compound & symmetry & case & method & remark & result \\
\hline
TiTe & Pnma & - & DFT (PBEsol) & - & D(E) averaged from about 0.2 eV below to about 0.2 eV above E_F 0.683 states/eV per atom \\
K2AgSb & Cmcm & - & DFT-LDA & - & formation energy per atom -0.41 eV atom⁻¹ \\
MnCu3Al4 (110) & P4/mmm, no. 123 & film 10.3 angstroms in thickness & HSE06 hybrid DFT & - & spin polarisation near the Fermi level -15.98 %; largest local magnetic moment (spin contribution) 4.113 Bohr magnetons \\
MgCr2Te4 & Fd-3m & neutral Mg-on-Cr antisite, 28-atom cell & r2SCAN meta-GGA & - & average outward relaxation of the first-neighbor shell around the defect 0.120 angstrom; largest host-atom relaxation distance 0.145 angstrom \\
Zr2MoB6 & P6/mmm & Hf substituting for Zr, 1 in 12 & optB88-vdW & doubtful: it includes the strain energy of another functional's geometry & energy of substitution 0.04 eV \\
Hf3ZrN4 & P-6m2 & S substituting for N (next to 6 Hf), 1 in 16 & r2SCAN meta-GGA & - & a 3.174 angstrom; c-axis length 11.00 angstrom; average distance from the impurity site to the 6 nearest atoms 2.428 angstrom; ΔV_atom/V_atom 2.953 % \\
MnFe2Co4Pd2 & P3m1, no. 156 & Ga-for-Co substitution (next to 9 Co and 3 Pd), 6.25% Ga substitution & DFT (PBEsol) & doubtful & largest local magnetic moment (spin contribution) 2.658 Bohr magnetons \\
Ta2MoZn & P4/mmm, no. 123 & Ga-for-Zn substitution, 1/8 substitution & r2SCAN+D3(BJ)-ATM+SOC & - & D(E) averaged from about 0.4 eV below to about 0.4 eV above E_F 0.443 states/eV per atom \\
Au7Cu2 & P-31m & Zn substituting for Au (next to 6 Au and 6 Cu), 1 in 21 & DFT (PBEsol) & - & energy of substitution -0.38 eV \\
ZrTaMo2S8 & P-6m2, no. 187 & As-for-S substitution (site 1 of 4), 1/32 substitution & rev-vdW-DF2 & - & energy of substitution 2.33 eV \\
CsMgTlCl6 (11-20) & P312, no. 149 & film 6.6 angstroms in thickness & DFT (PBEsol) & - & EA 5.23 eV \\
Y2MnNi4P3 & P-4m2, no. 115 & Fe-for-Mn substitution, 1/4 substitution & DFT (PBEsol) & - & D(E) averaged from about 0.4 eV below to about 0.4 eV above E_F 0.594 states/eV per atom; spin polarisation near the Fermi level 5.56 %; total spin moment per cell 12.9 Bohr magnetons; largest local magnetic moment (spin contribution) 2.893 Bohr magnetons \\
Hf3Ti3Ni4Zn2 & I4/mmm, no. 139 & - & r2SCAN meta-GGA & - & V/N 15.2 Å³/atom \\
distrontium stannate (Sr2SnO4) & Cmce, no. 64 & Rh-for-Sn substitution, 1/4 substitution & r2SCAN meta-GGA & - & energy of substitution 3.20 eV \\
NaCaP (110) & F-43m, no. 216 & film 14.2 angstroms in thickness & HSE06 hybrid DFT & - & surface energy γ 0.63 J/m2 \\
tungsten dinitride (WN2) & P6422, no. 181 & (10-11) surface, film 11.9 angstroms in thickness & r2SCAN meta-GGA & - & valence band maximum below the vacuum level 4.91 eV \\
La3RhAg2In3 & P31m, no. 157 & - & PBEsol+DMFT & - & largest lasting magnetic moment of any d shell in the paramagnetic regime 0.051 Bohr magnetons; maximum short-time (τ = 0) d-shell moment 1.190 Bohr magnetons \\
GaAlNP & Cm, no. 8 & Sb-for-P substitution (site 2 of 3), 1/9 substitution & HSE06 hybrid DFT & - & calculated widest gap in the density of states around E_F 0.363 eV; calculated energy separation between the highest filled and lowest empty states 0.363 eV \\
AlB2-type niobium diboride & - & Br-for-B substitution, 6.25% Br substitution & SCAN & - & D(E) averaged from about 0.4 eV below to about 0.4 eV above E_F 0.332 states/eV per atom \\
LiMnIrO6 (11-20) & P312, no. 149 & film 10.0 angstroms in thickness & r2SCAN meta-GGA & - & magnetic moment 0.44 Bohr magnetons per atom \\
Mg2CoBr6 & P-31m & - & rev-vdW-DF2 & - & largest local magnetic moment (spin contribution) 2.431 Bohr magnetons \\
LiCaCl3 & R3c, no. 161 & neutral Li on the Ca site, 40-atom cell, μ_i = μ_i(pure element) & DFT (PBEsol) & - & formation energy 4.90 eV \\
Ga4AlPSb4 (11-20) & R3m, no. 160 & film 6.4 angstroms in thickness & r2SCAN meta-GGA & - & EA 4.66 eV \\
LiBa5Nb4O15 & R-3m, no. 166 & neutral vacancy on the Ba sublattice (site 1 of 3), 25-atom cell, μ_i = μ_i(pure element) & HSE06 hybrid DFT & doubtful: it includes the strain energy of another functional's geometry & formation energy 7.08 eV \\
Sc5Ag4Zn & P4/mmm & - & r2SCAN+D3(BJ)-ATM & - & formation energy per atom -0.31 eV atom⁻¹ \\
PtIrCu2Al6 & Cm, no. 8 & - & HSE06 hybrid DFT & - & V/N 15.3 Å³/atom \\
ZnN2O6 & Pa-3, no. 205 & neutral vacancy on the O sublattice, 36-atom cell, μ_i = μ_i(pure element) & r2SCAN meta-GGA & - & formation energy 1.28 eV \\
Hf6N2O & P-31m & Se substituting for N, 1 in 6 & rev-vdW-DF2 & - & D(E) averaged from about 0.4 eV below to about 0.4 eV above E_F 0.612 states/eV per atom \\
MgHg3S2Te2 & Cm, no. 8 & - & HSE12+SOC & doubtful: the k-mesh, or the interpolation on it, may be too coarse & calculated bandgap energy 0.35 eV \\
Au5In2 & C2/c, no. 15 & - & HISS & - & D(E) averaged from about 0.4 eV below to about 0.4 eV above E_F 0.231 states/eV per atom \\
Sc2Zn3O6 & R3m & - & r2SCAN-L & - & calculated widest gap in the density of states around E_F 2.200 eV; calculated energy separation between the highest filled and lowest empty states 2.200 eV \\
AgVF6 & R-3, no. 148 & neutral vacancy on the Ag sublattice, cell size N_atoms = 32 & r2SCAN meta-GGA & - & total spin moment per cell 1 Bohr magnetons; largest local magnetic moment (spin contribution) 0.262 Bohr magnetons \\